With RPBE//rev-vdW-DF2, we obtain for the Langmuir–Hinshelwood step MoCl$_{5}$* + B* → MoCl$_{4}$* + BCl* on the (110) surface of Mo precovered with 23.2 B per nm² (1.12 nm² of surface per periodic cell) (remark: the barrier may be too low, as DFT didn't follow the whole path; DFT didn't follow the whole path) an E$_{a}$ relative to separately adsorbed reactants of 0.59 eV.
With rev-vdW-DF2, we obtain for the reaction Ta(CH3CH(CH2)CH3)I4* + H* → TaI4* + CH3CH(CH3)CH3* on Al-terminated Al3Ta(110) (remark: this method missed its lab check) an E$_{a}$ relative to separately adsorbed reactants of 0.49 eV.